Calculated properties

With r2SCAN on rescaled PBEsol geometries, we obtain for a suspended (111)-oriented film, 1.22 nm in thickness, of AlCo (Pm-3m, no. 221) (15 atomic layers, symmetric Al termination) a density of states at the Fermi level of 0.511 states/(eV atom).

With r2SCAN molecular dynamics, we obtain for the recoil ejection of Cl from the surface of initially bare Ru(0001), then modified (added Cl: 1.3 per nm²) (kick along the outward normal to the Cl atom, which has 3 Cl-Ru bonds to the surface and is outermost, 0.76 nm² cell at 0 K, one trajectory after a recoil of 4.048 eV) a gain in potential energy (at 12.99 fs) of 0.77 eV, a gain in potential energy (at 24.35 fs) of 1.63 eV, a gain in potential energy (at 40.87 fs) of 2.49 eV, a gain in potential energy (at 62 fs) of 3.07 eV and a gain in potential energy (at 83.69 fs) of 3.33 eV.